O_i near the a-HfO2/a-InGaZnO4 interface, 3.9 Å into the amorphous HfO2 from interface 1, bonded to 3 Hf + 1 O at charge +2, bonded to 3 Hf at charge -2, Fermi level at the VBM of amorphous InGaZnO4, against O2 molecules by HSE06 hybrid DFT (remark: one site in one model; includes a wider rearrangement of the stack; the defect moves or rebonds away from this site; not converged with the cell's size; its depth differs with its charge; not checked against measurements) => ΔHf (q = -2) 4.10 eV
BPSG dielectric containing three boron and two phosphorus atoms per 14 silicon atoms (represented by Si28B6P4O75), one triplet O2 molecule, at one cell's lowest site, centred 3.01 Å from the nearest atom of the undisturbed glass, closest contact O to O 3.05 Å by r2SCAN+rVV10 (remark: not checked against measurements; the glass is a bond-switching model; the search can miss sites where the gas takes an electron or reacts) => binding energy of the dissolved species in the host (free gas as zero, negative if bound) -0.31 eV, zero-point vibrational energy (ZPVE) correction to the solution energy 0.02 eV
isolated Ir adatom on Co(10-10) by transition-state theory on r2SCAN+rVV10 with RPBE's prefactor (remark: this method missed its lab check on barriers) => single-path hopping rate in the second most favorable direction at 25 °C 9.4e-13 s⁻¹, single-path hopping rate in the second most favorable direction at 100 °C 6.7e-08 s⁻¹, single-path hopping rate in the second most favorable direction at 250 °C 0.023 s⁻¹, single-path hopping rate in the second most favorable direction at 400 °C 27 s⁻¹
reaction H2O2 + In(OH)2(AsH2)(H2O) → H2O + In(OH)2(OAsH2)(H2O) in aqueous solution, undissociated molecules at 1 mol/L in pure water, no explicit solvent by ωB97M-V/C-PCM//B3LYP-D4 (remark: checked against only a few measurements) => Gibbs free energy change for the reaction at 25 °C -247.3 kJ mol⁻¹
the gas-phase protolysis TaF5 + (CH3)3CNH2 → Ta((CH3)3CNH)F4 + HF by r2SCAN-D4//ωB97X-D3(BJ) (remark: the same calculation in ωB97M-V missed its lab check on activation energies; the saddle lies below the separated products) => enthalpy of activation at 298 K (singlet pathway, from separated reactants) 42.1 kJ mol⁻¹
single-layer GeS with the SnS-type structure, at +2% strain along the armchair axis with the other axis held, relaxed from a polar start by r2SCAN meta-GGA (remark: not checked against measurements) => lattice constant along the armchair (AC) axis 4.784 Å, lattice parameter (zigzag) 3.535 Å, thickness measured from the bottom atomic plane to the top atomic plane 2.60 Å, armchair component of the polar cation displacement 0.787 Å, in-plane 2D electric polarization 563 pC/m, effective charge per metal atom averaged over the polar displacement 3.8 e
amorphous phase of Zr2Al2O7, reaction Al-O + HF → Al-F + H-O of one molecule with one Al-O bond, at one 1.74 Å bond picked for a low transition state, with the attacked Al bonded to 4 O, and the leaving O to 2 Al and 1 Zr at angles of 115° and 129° to the bond by r2SCAN+rVV10 (remark: a learned potential made the glass; other bonds change too; the molecule splits at another bond first; the attacked bond doesn't fully break) => change in zero-point energy on reaction (from the free molecule and the empty glass) 0.12 eV
non-crystalline In–Ga–Zn oxide with [In]:[Ga]:[Zn] = 2:1:1, O atom (bonded to 2 In, 1 Ga and 1 Zn; 3.82 Å from the defect) at interstitial H (charge -1; as a hydroxyl; nearest metals Zn at 2.1 Å, Zn at 2.3 Å, Ga at 2.3 Å, In at 2.7 Å and In at 3.0 Å) by LAK on r2SCAN geometries (remark: such values missed their lab check; a learned potential made the glass; it may ionize in a larger cell; metals trap two of the electrons, and in HSE06 such forms are almost never as stable as charge +1) => electric quadrupole coupling constant C_Q of the O-17 nucleus 3.15 MHz